Simulation summary

AgCu₂O₄Sb (space group I-42m, #121) was studied in PBEsol, where its density equals 6.483 g/cm³, its mean distance to the nearest neighbour equals 2.025 Å, its lattice constant a equals 5.085 Å, its lattice constant c equals 8.335 Å and its mean distance from the O site to its 4 nearest neighbours equals 2.091 Å. C₂Ge₃Sn (space group Cm, #8) (under 8 GPa) was studied in HSE06, where its volume equals 15.3 Å³/atom. In the lab, Ti0.25Nb0.75 (alloy, Im-3m) shows a Young's modulus of 104 GPa (298 K, dynamic impact). Within PBEsol, Nb₃Ti (space group Fm-3m, #225) is found to have a density of states within about 0.2 eV of the Fermi level of 1.796 states/eV per atom, a mean Fermi velocity of 4.116 10⁵ m/s, a shear modulus (Hill average) of 21.32 GPa, a Young's modulus (Hill average) of 61.30 GPa, an elastic constant C11 of 213.0 GPa and an elastic constant C12 of 138.8 GPa. NbAlC (space group P4/nmm) was studied in HSE06 (remark: doubtful: it includes the strain energy of another functional's geometry), where its formation energy equals -0.30 eV/atom.